Electron carriers in CsTbS2 (space group P63/mmc, No. 194) was studied in HSE06, where its Seebeck coefficient at 600 K (doping 1e+18 per cm³) equals -603 μV/K, its Seebeck coefficient at 600 K (doping 1e+19 per cm³) equals -405 μV/K, its Seebeck coefficient at 600 K (doping 1e+20 per cm³) equals -214 μV/K and its Seebeck coefficient at 600 K (doping 1e+21 per cm³) equals -65 μV/K.

MgB (space group R-3m, No. 166) was studied in r²SCAN+rVV10, where its vibrational free energy (50 K) equals 78 meV/atom, its vibrational free energy (100 K) equals 78 meV/atom, its vibrational free energy (200 K) equals 72 meV/atom, its vibrational free energy (298 K) equals 60 meV/atom, its vibrational free energy (600 K) equals -10 meV/atom and its vibrational free energy (1000 K) equals -158 meV/atom.